the oxidative attack of peracetic acid on the Si–Ge bond of SiF3–Ge(GeH3)3 (a cluster mimicking SiGe) in aqueous medium (3 further explicit waters, etchant at 1 mol/L, multistep oxidation) was studied in PBE0-D3(BJ)/SMD//B3LYP-D4 (remark: this method missed its lab check; ωB97M-V's barriers for Ge and SiGe are far above those from measured etch rates), where its overall free-energy barrier ΔG‡ (25 °C, largest climb from the reactants or any earlier minimum) equals 56.0 kJ mol⁻¹ and its log10 of the pseudo-first-order Eyring rate constant per bond in s⁻¹ at 25 °C and 1 mol/L etchant equals 3.0.

Within r2SCAN-D4/SMD//B3LYP-D4, the aqueous cleavage of the Si-H bond of Si(OSiH3)(SiH3)2-H (a cluster model of silicon's native oxide) by water (helped by NH3) (3 further explicit waters, etchant at 1 mol/L, associative path) (remark: this method missed its lab check) is found to have an overall free-energy barrier ΔG‡ (25 °C, largest climb from the reactants or any earlier minimum) of 47.5 kJ mol⁻¹ and a log10 of the pseudo-first-order Eyring rate constant per bond in s⁻¹ at 25 °C and 1 mol/L etchant of 4.5.

Within ωB97M-V/SMD//B3LYP-D4, the H3PO4-assisted aqueous-phase reaction Ge(GeH3)2(OH)-GeH3 + H2O (Ge–Ge cleavage, Ge cluster model) (3 further explicit waters, etchant at 1 mol/L, an alternative to the lowest path found, direct path with no adduct) (remark: this method missed its lab check; ωB97M-V's barriers for Ge and SiGe are far above those from measured etch rates) is found to have an overall free-energy barrier ΔG‡ (25 °C, largest climb from the reactants or any earlier minimum) of 150.7 kJ mol⁻¹.

the H3O⁺-promoted hydrolysis of the Si–N bond of the Si3N4 model cluster Si(OH)3-NHSiH3 in water (6 further explicit waters, etchant at 1 mol/L, associative path) was studied in r2SCAN-D4/SMD//B3LYP-D4 (remark: this method missed its lab check; ωB97M-V's Si-N barriers are far below those from measured etch rates), where its overall free-energy barrier ΔG‡ (25 °C, largest climb from the reactants or any earlier minimum) equals 35.2 kJ mol⁻¹ and its log10 of the pseudo-first-order Eyring rate constant per bond in s⁻¹ at 25 °C and 1 mol/L etchant equals 6.6.

Within LC-ωPBE-D3(BJ)/SMD//B3LYP-D4, OH⁻-mediated Si–N bond breaking in the Si(OH)3-NHSi(NH2)3 cluster model of silicon nitride in water (3 further explicit waters, etchant at 1 mol/L, an alternative to the lowest path found, associative path) (remark: this method missed its lab check; ωB97M-V's Si-N barriers are far below those from measured etch rates) is found to have an overall free-energy barrier ΔG‡ (25 °C, largest climb from the reactants or any earlier minimum) of 57.5 kJ mol⁻¹.

Within ωB97M-V/C-PCM//B3LYP-D4, the aqueous cleavage of the Si-C bond of Si(OH)3-CH3 (a cluster model of a low-k organosilicate) by OH⁻ (4 further explicit waters, etchant at 1 mol/L, associative path) (remark: this method missed its lab check; B3LYP-D4 and ωB97M-V disagree, so the saddle may be misplaced) is found to have an overall free-energy barrier ΔG‡ (25 °C, largest climb from the reactants or any earlier minimum) of 128.0 kJ mol⁻¹ and a log10 of the pseudo-first-order Eyring rate constant per bond in s⁻¹ at 25 °C and 1 mol/L etchant of -9.6.

Si–O bond cleavage by H2O in the hafnium silicate cluster SiF3-OHf(OH)3 in aqueous solution (3 further explicit waters, in pure water, associative path) was studied in r2SCAN-D4/SMD//B3LYP-D4 (remark: this method missed its lab check; the metal has fewer neighbors than in many solids, so may react far more easily than its film; the metal may hold too few waters; forms with a further bridge, which can be much lower, were left out), where its overall free-energy barrier ΔG‡ (25 °C, largest climb from the reactants or any earlier minimum) equals 44.9 kJ mol⁻¹ and its log₁₀(k_TST/s⁻¹) per bond (pure H₂O, 25 °C) equals 4.9.

Within LC-ωPBE-D3(BJ)/SMD//B3LYP-D4, the aqueous cleavage of the Si-C bond of Si(OH)2F-CH2SiH3 (a cluster model of SiC or SiCO) by water (helped by ethylenediamine) (3 further explicit waters, etchant at 1 mol/L, an alternative to the lowest path found, associative path) (remark: this method missed its lab check) is found to have an overall free-energy barrier ΔG‡ (25 °C, largest climb from the reactants or any earlier minimum) of 127.0 kJ mol⁻¹.